DFT results

the reactant complex of the gas-phase reaction RuCp2 + Si(NH2)(OSiH3)3 → Ru(NH2)Cp + Si(OSiH3)3(cyclo[CHCHCHCHCH]), singlet; second reactant: a molecular model of an amino group on oxide; surface modeled: silicon oxynitride
functional: ωB97X-D3(BJ)
interatomic distance R(Ru-C) for the bond cleaved during the reaction: 2.16 angstrom
Mayer bond order of the Ru–C bond broken in the reaction: 2.47
interatomic distance R(Si-N) for the bond cleaved during the reaction: 1.69 angstrom
Mayer bond order of the Si–N bond broken in the reaction: 1.35
Ru–N separation for the bond created by the reaction: 3.88 angstrom
MBO of the Ru–N bond that forms in the reaction: 0.00

gas-phase reaction Ru(cyclo[CHCHCHCHN])(EtCp) + Si(CH3)(OSiH3)3 → Ru(cyclo[CHCHCHCHN])(CH3) + Si(OSiH3)3(cyclo[C(CH2CH3)CHCHCHCH]), second reactant: a molecular model of a methyl; surface modeled: a low-k organosilicate
functional: ωB97X-D3(BJ)
r(Ru–C) of the reacting bond in the first reactant: 2.16 angstrom
BO_Mayer(Ru–C) of the reacting bond in reactant 1: 2.51
q(Ru) (Hirshfeld, reactant 1): 0.31 e
length of the silicon–carbon bond that reacts in the second reactant: 1.84 angstrom
Si-C Mayer BO (reacting bond, reactant 2): 1.22
Hirshfeld partial charge on Si at the reaction site of the second reactant: 0.57 e

the transition state of the gas-phase ligand exchange Ru(MeCp)2 + Al(CH3)3 → Ru(MeCp)(CH3) + Al(MeCp)(CH3)2, singlet path, step 1 of 2
functional: ωB97X-D3(BJ)
interatomic distance R(Ru-C) for the bond cleaved during the reaction: 2.15 angstrom
Mayer bond order of the Ru–C bond broken in the reaction: 1.48
interatomic distance R(Al-C) for the bond cleaved during the reaction: 2.00 angstrom
Mayer bond order of the Al–C bond broken in the reaction: 0.89
Ru–C separation for the bond created by the reaction: 2.64 angstrom
MBO of the Ru–C bond that forms in the reaction: 0.22